Formula & System & Functional & Remark & Result \\
\hline
surface-hydroxylated m-HfO2(-111) (2.3 OH_t and 2.3 OH_br per nm²) & Hf atom (bonded to 4 N, and to 2 O of the surface) of intact adsorbed Hf(NMe2)4, coverage 0.76 × 10¹⁴ cm⁻² & r2SCAN ΔSCF on r2SCAN+rVV10 geometries & its lab check passed, but had no case like this; its calibration, in a metal, may not carry over; at best metastable, as a reacted form is lower; less sure for a transition metal in a compound & Hf 4f7/2 core-level binding energy (CLBE, from the surface's pre-adsorption vacuum level, aligned to one measured peak) 20.94 eV \\
amorphous Al2O3 with 7.2 OH per nm² & Hf atom (bonded to 10 C and 2 Cl, and to O of the surface) of intact adsorbed HfCp2Cl2, coverage 0.90 per nm² & PBEsol ΔSCF on r2SCAN+rVV10 geometries & its lab check passed, but had no case like this; one small patch, and a learned potential made the glass; the surface is metastable, as it has a lower form; its calibration, in a metal, may not carry over; less sure for a transition metal in a compound & Hf 4f7/2 core-level binding energy (CLBE, from the surface's pre-adsorption vacuum level, aligned to one measured peak) 21.34 eV \\
bare, distorted (100) surface of cubic TaN & Hf atom (bonded to 3 N and 5 C, and to N of the surface) of intact adsorbed HfCp(NMe2)3, coverage 0.65 × 10¹⁴ cm⁻² & RPBE ΔSCF on r2SCAN+rVV10 geometries & its lab check passed, but had no case like this; the thin slab distorts; the surface is metastable, as it has a lower form; the slab is probably too thin, so it may be 0.4 eV off; its calibration, in a metal, may not carry over; a bond of the surface opens; less sure for a transition metal in a compound & Hf 4f7/2 core-level binding energy relative to EF (calibrated against one experimental peak) 15.63 eV \\
bare Cu2O (111) substrate & Hf atom (in Cl3Hf; bonded to 3 Cl, and to 2 O of the surface) of the adsorbed product of the step HfCl4 → HfCl3* + Cl*, coverage 0.81 × 10¹⁴ cm⁻² & HSE06 ΔSCF on r2SCAN+rVV10 geometries & its lab check passed, but had no case like this; another termination may be more stable; the surface is metastable, as it has a lower form; its calibration, in a metal, may not carry over; the product may have lower forms; less sure, as electrons probably drifted into a level that the hole pulls down; less sure for a transition metal in a compound & Hf 4f7/2 core-level binding energy (CLBE, from the surface's pre-adsorption vacuum level, aligned to one measured peak) 21.71 eV \\
OH-terminated α-cristobalite SiO2(101) bearing 4.9 single Si–OH groups per square nanometer & Hf atom (in Br2HHfO; bonded to O and 2 Br, and to 2 O of the surface) of the adsorbed product of the step O-HfBr3* + H2O → O-HfBr2(OH)* + HBr (earlier: HfBr4 binds at O-H and loses Br as HBr), coverage 0.61 × 10¹⁴ cm⁻² & HSE06 ΔSCF on r2SCAN+rVV10 geometries & its lab check passed, but had no case like this; its calibration, in a metal, may not carry over; the product may have lower forms; less sure for a transition metal in a compound & Hf 4f7/2 core-level binding energy (CLBE, from the surface's pre-adsorption vacuum level, aligned to one measured peak) 22.56 eV \\
β-Si3N4(0001) surface with 6.0 NH2 and 6.0 NH groups per nm² & Hf atom (in C6H19HfN4; bonded to 3 N, and to 2 N of the surface) of the adsorbed product of the step N-Hf(NEtMe)3* + N2H4 → N-Hf(NEtMe)2(NHNH2)* + HNEtMe (earlier: Hf(NEtMe)4 binds at N-H and loses NEtMe as HNEtMe), coverage 0.67 × 10¹⁴ cm⁻² & r2SCAN ΔSCF on r2SCAN+rVV10 geometries & its lab check passed, but had no case like this; its calibration, in a metal, may not carry over; the product may have lower forms; less sure for a transition metal in a compound & Hf 4f7/2 core-level binding energy (CLBE, from the surface's pre-adsorption vacuum level, aligned to one measured peak) 19.17 eV \\
hydroxylated m-ZrO2(-111) slab with 4.5 bridge-bonded OH per nm² of surface & Hf atom (in C7H11HfN; bonded to N and 5 C, and to 2 O of the surface) of the adsorbed product of the step O-H* + O-Hf(C5H5)(NMe2)2* → (O)2Hf(C5H5)(NMe2)* + HNMe2 (earlier: HfCp(NMe2)3 binds at O-H and loses NMe2 as HNMe2), coverage 0.75 × 10¹⁴ cm⁻² & r2SCAN ΔSCF on r2SCAN+rVV10 geometries & its lab check passed, but had no case like this; its calibration, in a metal, may not carry over; the product may have lower forms; less sure for a transition metal in a compound & Hf 4f7/2 core-level binding energy (CLBE, from the surface's pre-adsorption vacuum level, aligned to one measured peak) 20.51 eV \\
bare Ru(0001) slab & Hf atom (in Cl3Hf; bonded to 3 Cl, and to 3 Ru of the surface) of the adsorbed product of the step HfCl4 → HfCl3* + Cl*, coverage 0.99 × 10¹⁴ cm⁻² & r2SCAN ΔSCF on r2SCAN+rVV10 geometries & its lab check passed, but had no case like this; its calibration, in a metal, may not carry over; the product may have lower forms; less sure for a transition metal in a compound & Hf 4f7/2 core-level binding energy relative to EF (calibrated against one experimental peak) 15.61 eV \\